DFT results

atomic I adsorbed on Ru(0001) precovered with 2.0 CH2CHCHCH2 per nm² (1.02 nm² cell) was studied in rev-vdW-DF2, where its shortest bond from adsorbate I to surface Ru equals 2.75 Å.